{"formula": "P-doped Σ3 (111)[1-10] coherent twin grain boundary of fcc Ir", "case": "1.3 solutes per nm² of boundary", "xc": "RPBE", "remark": "the same calculation in r2SCAN missed its lab check", "impurity segregation energy at its preferred segregation site, relative to its preferred site in bulk iridium (negative if bound) [eV]": -0.18}